Calculated properties

Q: What does r2SCAN+rVV10 give for Ca₂Ge₂Bi in Cmmm (remark: elastically unstable)?
A: The elastic stiffness constant C11 is 84.1 GPa, the elastic stiffness constant C12 is 49.4 GPa, the elastic stiffness constant C13 is 30.6 GPa, the elastic stiffness constant C22 is 122 GPa, the elastic stiffness constant C23 is 4.3 GPa and the elastic stiffness constant C33 is 89.6 GPa.

Q: What does r2SCAN+rVV10 give for C₁₈H₁₈Eu₂N₂O₂₂ in P1̄?
A: The elastic stiffness constant C44 is 15.9 GPa, the elastic stiffness constant C55 is 16.8 GPa, the elastic stiffness constant C66 is 17.5 GPa, the elastic stiffness constant C14 is -4.0 GPa, the elastic stiffness constant C15 is -4.6 GPa and the elastic stiffness constant C16 is -1.3 GPa.

Q: What does r2SCAN+U give for Mn₂OF₃ in Imma?
A: The elastic stiffness constant C11 is 225 GPa, the elastic stiffness constant C12 is 107 GPa, the elastic stiffness constant C13 is 102 GPa, the elastic stiffness constant C22 is 199 GPa, the elastic stiffness constant C23 is 47.8 GPa and the elastic stiffness constant C33 is 223 GPa.

Q: What does r2SCAN+U give for Mg2MnO4 in P4122?
A: The elastic stiffness constant C11 is 292 GPa, the elastic stiffness constant C12 is 80.1 GPa, the elastic stiffness constant C13 is 133 GPa, the elastic stiffness constant C33 is 221 GPa, the elastic stiffness constant C44 is 108 GPa and the elastic stiffness constant C66 is 56.7 GPa.